{"compound": "hexagonal indium(II) sulfide", "space_group": "P-6m2, hexagonal", "system": "under biaxial strain of +1.5% in the (0001) plane", "method": "DFT (LDA)", "E_strained − E_unstrained [meV/atom]": 3.408, "direction-averaged in-plane stress σ_ip (positive for tension) [GPa]": 1.420}
{"compound": "trigonal YScInN3", "space_group": "P3m1, trigonal", "system": "sheared by +1.2% between the [11-20] and [0001] axes", "method": "PET-OMat-S (machine-learned potential)", "E_strained − E_unstrained [meV/atom]": 0.446, "shearing stress [GPa]": 0.908}